| compound | space group | method | result |
|---|---|---|---|
| strontium selenite | P2₁/m, #11 | HSE06 | calculated least direct gap 4.96 eV |
| NiRh2Sb3Te3 | Pmn21 | r2SCAN | volume 22.9 Å³/atom |